Simulation summary

star-C4 adsorbed on Co/Si-terminated CoSi(100) (star-C4: three bare carbon atoms around a fourth) was studied in rev-vdW-DF2, where its shortest C–Co bond length between adsorbate and surface equals 1.82 Å, its shortest C–Si bond length between adsorbate and surface equals 1.81 Å and its length of the longest C-C bond within the adsorbed species equals 1.48 Å.